Simulation summary

HSE06 hybrid DFT run on Mg migration along the O–Sn–O pathway (Sn substituted for Si⁴⁺) at the Si(110)/SiO₂ interface (model B, around site 23, Si–O–Si angles of 139° and 128°) finished: formation energy relative to the atom in crystalline Si = -5.08 eV, energy change in the hop = 2.13 eV, migration barrier = 2.58 eV
LDA (VASP, on a learned potential's structure, mesh ang: 32) run on Ru (10-11) grain boundary with C segregated to interstitial sites 2 and 3 finished: segregation energy per defect = -0.47 eV, boundary energy = -0.51 J/m²
HSE06 (VASP, on a learned potential's structure) run on Si(110)/SiO₂ interface (model A, ε = -0.1%) with Si hopping via O-Si⁴⁺-O around site 12 (θ(Si-O-Si) = 131°, 129°) finished: formation energy relative to the atom in crystalline Si = 3.92 eV
r2SCAN meta-GGA run on As_Si at the a-Ti₀.₅₀Si₀.₅₀/Si contact (plane 4, site 1, 4 Si neighbours, sample 14) finished: volume added by the dopant = 3.01 Å³, energy left once the dopant is taken out = 0.00089 eV, volume change left once the dopant is taken out, in size = 0.33 Å³
a tunnelling model on HSE06 + SOC run on Sb_Si at the a-Pt₀.₅₀Si₀.₅₀/Si contact (plane 4, site 1, 4 Si neighbours, sample 1) finished: log10 of the contact resistivity in Ω cm² = -9.37
r2SCAN (our DFT code, on a learned potential's structure, mesh ang: 32) run on S-doped Mo Σ3(111) grain boundary (interstitial site 2) finished: segregation energy per defect = -2.29 eV, boundary energy = -0.0400 J/m²
HSE06 + SOC run on a-Ti₀.₅₀Si₀.₅₀/Si contact with Si-site S in the film (wide sample #3, site #6, neighbors 7 × Ti, 2 × Si) finished: segregation energy from the bulk = -1.75 eV, shift of the electron barrier = 0.035 eV
HSE06 hybrid DFT run on interfacial As diffusion step in Si(110)/SiO₂ (model E, entry 30, path Si⁰→Si²⁺→O, r(Si-Si) = 2.35 Å, θ(Si-O-Si) = 138°, strain = +1.0%) finished: migration barrier = 1.20 eV
r2SCAN meta-GGA run on Σ13(134) GB of Mo (2× cell, V_Mo at the tightly packed site) finished: segregation energy per defect = -0.208 eV, boundary energy = 2.845 J/m², excess volume = 0.458 Å
r2SCAN (our DFT code, unrelaxed, spin orbit: False) run on B_Si defect at film site 1 of Si/a-Hf₀.₅₀Si₀.₅₀ interface sample 4 (coordination environment: 3 Hf, 3 Si) finished: segregation energy from the bulk = -0.84 eV, shift of the electron barrier = 0.098 eV
the mean of r2SCAN and BEEF-vdW run on O adsorbed on monolayer Al on Os/Ir(111) finished: O adsorption energy at 1/4 ML = -4.84 eV, O adsorption energy from 1/4 to 1/2 ML = -4.78 eV, O adsorption energy from 1/2 to 1 ML = -4.92 eV, change in work function at 1/4 ML = 0.28 eV, upright O vibration at 1/4 ML = 480 cm⁻¹, energy of swapping the top two layers under oxygen = 0.97 eV/atom
r2SCAN meta-GGA run on (11-22) grain boundary of Ru interstitially co-doped with S at site 1 and O at site 3 finished: excess volume = 1.04 Å, specific resistance = 0.896 fΩ m²
r2SCAN (our DFT code, on VASP's structure, k points: 4) run on As_Ge on the film side of the a-Ti₀.₃₃(Si,Ge)0.67/Si₀.₅Ge₀.₅ contact (sample 2, site 5, neighbors: 5 Ti + 1 Ge + 1 Si) finished: segregation energy from the bulk = -1.08 eV, shift of the electron barrier = -0.027 eV
r2SCAN (our DFT code) run on oxygen on a monolayer of Rh on Os on Ru(0001) at +3% strain finished: O adsorption energy at 1/4 ML = -2.12 eV, change in work function at 1/4 ML = 0.53 eV
HSE06 (VASP, on a learned potential's structure, coarse mesh) run on Mo Σ13(134) GB + O_i (site 1) finished: segregation energy per defect = -2.68 eV
the mean of r2SCAN and BEEF-vdW run on oxygen on a monolayer of Re on Rh on Re(0001) at +6% strain finished: O adsorption energy from 1/2 to 1 ML = -3.27 eV, energy of swapping the top two layers under oxygen = 0.13 eV/atom